First-principles data

We ran r2SCAN-L on h-TiAl2 (under 4.5 GPa) and found that its calculated Eg is 0.0 eV. We ran r2SCAN meta-GGA on rhombohedral Mg2SnHg2Te5 (R3m, rhombohedral) and found that its V/N is 28 Å³/atom. When rhombohedral NbWS3Se (R3m, rhombohedral) is calculated with r2SCAN+D3(BJ), the DOS within ~0.2 eV of EF is 0.450 states/eV per atom. When orthorhombic Hf4FeCu3 (Pmmm, orthorhombic) (+2.4% isotropic strain within the (001) plane) is calculated with DFT (PBEsol), the V/N is 16 Å³/atom. When tetragonal FePt6Cu (P4/mmm, tetragonal) is calculated with EAM (force field), the V/N is 14 Å³/atom. When Sb4S3Se2Te (P3m1) is calculated with HSE06+D3(BJ) (remark: doubtful: it includes the strain energy of another functional's geometry), the enthalpy of formation is -0.2 eV per atom. We ran HSE06 hybrid DFT on trigonal ordered SrAl0.5Ga0.5SnH (P3m1, trigonal) (cell parameters taken from Ba2AlGaSn2H2) and found that its calculated Eg^dir is 0.935 eV. We ran PET-MAD-S 1.6 (machine-learned potential) on orthorhombic Pb5Zn2Se3Te4 (Imm2, orthorhombic) and found that its lowest zone-center optical phonon frequency (negative if imaginary) is -124.5 cm^-1.